Q: What does DFT-PBE give for Zn$_2$CdS$_3$ [R3]?
A: The cell volume per atom is 22.1 Å³/atom.

Task: estimate the DFT-PBE result for NbBiLi$_2$O$_6$ [R$\bar{3}$] (remark: without LO-TO splitting).
Answer: highest phonon wavenumber at q = 0 (without LO–TO splitting) 722 cm⁻¹